DFT results

r²SCAN run on Sc4ZnS2 in I4/mmm finished: rigidity modulus = 53 GPa, Young's modulus = 132 GPa